Computed values

| Crystal | Space group | Case | Theory | Remark | Result |
|---|---|---|---|---|---|
| one molybdenum adatom on a 1×1 commensurate platinum overlayer two atomic layers thick on Ru(0001) | - | - | transition-state theory on RPBE with r²SCAN+rVV10's prefactor | not checked against measurements; the adatom is metastable, as it's lower once it enters or rearranges the surface; functionals disagree on its spin; the added element's arrangement is assumed; only a scale, as the barrier is under 3 kT | rate constant k_hop(250 °C) per path, easiest direction 1.2e+11 s⁻¹; rate constant k_hop(400 °C) per path, easiest direction 2.4e+11 s⁻¹ |
| low-density amorphous structure of InGaZnO₄ at 5.24 grams per cubic centimetre | - | O atom (bonded to 2 In, 1 Ga and 1 Zn; 3.52 Å from the defect) at interstitial H (charge +1; as a hydroxyl; nearest metals Ga at 2.4 Å, Zn at 2.4 Å, In at 3.1 Å, Ga at 3.3 Å and Ga at 3.3 Å) | LAK on r²SCAN geometries | such values missed their lab check; a learned potential made the glass | oxygen-17 quadrupolar coupling C_Q 2.55 MHz |
| Q³ α-cristobalite SiO₂(101) surface (4.9 SiOH nm⁻²) | - | gain peak (mostly the O-H stretch of weakly hydrogen-bonded OH bonded to Si; the 3rd highest in wavenumber of 4 such) in the infrared difference spectrum (after less before, reacting groups only, field normal to the surface, 20 cm-1 line width) of the step O-H* + MoOCl4 → O-MoOCl3* + HCl, 1.6 nm² supercell | r²SCAN+rVV10 | not checked against measurements; the product may have lower forms | IR intensity gain per cell, expressed as a single line of equal peak height 16 km/mol |
| OH-terminated amorphous HfO₂ (6.7 OH nm⁻²) | - | reaction O-H* + Hf(MeCp)2Me(OMe) → O-Hf(MeCp)2Me* + MeOH (Hf(MeCp)2Me(OMe) = methoxo(methyl)bis(methylcyclopentadienyl)hafnium) at a full inhibitor layer of butylphosphonic acid (bound by BuPO3H2 + OH* → PC4H10O3* + H2O; 3.3 per nm²), 1.19 nm² surface unit cell, gas-phase pressure of 10 Pa | transition-state theory on optB88-vdW//r²SCAN+rVV10 | not checked against measurements; a spectator ligand has slipped on or left its metal; no saddle was found; one patch of a glass that a learned potential made; the products lie above the transition state; with estimated vibrations | log10 of the net rate per site in s⁻¹ at 150 °C, ignoring competing reactions -26.6; log10 of the net rate per site in s⁻¹ at 250 °C, ignoring competing reactions -21.9; log10 of the net rate per site in s⁻¹ at 350 °C, ignoring competing reactions -18.7 |
| W(CO)(N₂)⁻ + CO channel of dissociative attachment to W(CO)₂(N₂) in the gas phase | - | - | r²SCAN-D4//ωB97X-D3(BJ) | not checked against measurements | thermochemical threshold at 0 K 1.28 eV |
| otherwise H-covered Si(110) | - | band of the antisymmetric B-H stretch of BH2 bonded to Si (one mode per cell) at the reacting site after the step BH3(g) → BH2* + H* (at two bonded surface atoms (bare Si and bare Si)), 1.3 nm² cell | PBEsol | not checked against measurements; the product may have lower forms | IR intensity per cell with the field normal to the surface 2.6 km/mol |
| sapphire (Al₂O₃) | - | O-site vacancy paired with a substitutional Mg impurity at the Al site, charge 0, spin 1/2, about C1 symmetry, nucleus: O with 4 Al at 1.87 to 1.98 Å, 3.26 Å from the atom with the most spin | HSE06 | - | smallest-magnitude principal value of the ¹⁷O hyperfine tensor -25.5 MHz; ¹⁷O principal hyperfine coupling constant (middle by magnitude) -25.6 MHz; principal component of A(¹⁷O) with the largest absolute value -42.0 MHz; core-polarization contribution to the ¹⁷O isotropic hyperfine coupling constant 3.84 MHz |
| NHN* dissociation into NH* and N* on the N/Ti-terminated TiN(100) surface | - | - | RPBE//rev-vdW-DF2 | not checked against measurements | reaction energy with each species adsorbed separately 0.48 eV |
| amorphous In-Zn oxide (In:Zn = 1:1) | - | O atom (of a hydroxyl; neighbours Zn at 2.04 Å (which has 4 O), Zn at 2.05 Å (4 O), In at 2.24 Å (6 O); H at 0.970 Å; 0.97 Å from the defect) at interstitial H (charge +1; as a hydroxyl; nearest metals Zn at 2.5 Å, Zn at 2.5 Å, In at 2.8 Å, In at 2.9 Å and In at 3.1 Å), 1 eV broadening, energy scale calibrated to ZnO's measured peak | r²SCAN with a full core hole | not checked against measurements; a learned potential made the glass | O K-edge absorption cross section at the 1st of 3 peaks 1.39 Mb; maximum cross-section σ_max of O K-edge absorption peak 2 of 3 1.18 Mb; σ_peak (O K-edge XAS, peak 3 of 3) 0.43 Mb |
| Mo | Im-3m | Al-Al pair (Al on Mo's site), 108-site supercell, 4.46 Å apart, on lattice sites 4.46 Å apart, sharing 2 host neighbours | r2SCAN | this method missed its lab check on indium's pairs in Cu and Ag; may not be converged with the k-mesh | binding energy of the complex (positive if association is favoured) -0.044 eV |
| wurtzite GaN with Y on 16.7% of the cation sites | - | (0001) film at +1% biaxial strain, one quasi-random Ga40Y8N48 cell, single domain | r²SCAN+rVV10 | not checked against measurements | piezoelectric tensor component e33 1.56 C m⁻²; piezoelectric tensor component e31 -0.52 C m⁻²; piezoelectric tensor component e15 -0.29 C m⁻²; e31,f -1.16 C m⁻² |
| reaction Ti(CH3NCH2)(N(CH3)2)2(Cp)* → Ti(N(CH3)2)2(Cp)* + CH3NCH2* on Al-terminated γ-TiAl(110) | - | - | r²SCAN+rVV10//rev-vdW-DF2 | the same calculation in rev-vdW-DF2 missed its lab check; the energy of spin polarization is rev-vdW-DF2's; the program warned about an electronic state; may be too high, as its change with spin is borrowed; the slab's lower magnetic state isn't used | forward barrier Ea,fwd, referenced to the adsorbed reactant 0.44 eV |